CH3CH2OH* → CH3CHOH* + H* on Ru(0001) precovered with 2.9 CH2CHCH2/nm², 1.02 nm² cell | RPBE//rev-vdW-DF2 (remark: it binds differently on the clean surface) | energy of the transition state less that on the clean surface, both relative to the gas 0.68 eV